First-principles data

According to r²SCAN+rVV10, K_Al in ordered AlSb0.5As0.5 (P-4m2, tetragonal) (atomically ordered alloy) has a distance from the K atom to its nearest neighbour, As (charge -2) of 2.91 Å and a displacement of the K atom from the lattice site (charge -2) of 1.01 Å.